Calculated properties

r2SCAN gives a Ga dangling bond (backed by three N) with added OH near the interface of SiO2 on the polar faces of GaN (0.7 Å into the GaN from interface 1, the Ga face, (0001), of GaN against SiO2) (remark: one site in one model; a lower structure may be missing; the passivant also bonds to other atoms; the defect moves or rebonds away from this site; the same calculation in HSE06 missed its lab check) a transition level above valence band of GaN (+2/0) of 1.48 eV.

TASK predicts that a Ga vacancy near the interface of Al2O3 on GaN(0001) (6.1 Å into the GaN from interface 1 (Ga-face (0001) GaN against Al₂O₃), site bonded to 4 N) (remark: one site in one model; not converged with the cell's size; the same calculation in HSE06 missed its lab check) has a transition level above valence band of GaN (-2/-3) of 1.72 eV.

TASK gives a Si dangling bond (backed by three N) with P in place of the Si near the interface of Si3N4 on the polar faces of GaN (Si₃N₄/GaN interface #2 (N-polar, (0001̄)), 1.0 Å on the amorphous Si₃N₄ side) (remark: one site in one model; the glass itself may hold the carrier; a nearby site is lower; a lower state of another sort isn't counted; the same calculation in HSE06 missed its lab check) a transition level above valence band of GaN (+2/0) of 0.91 eV.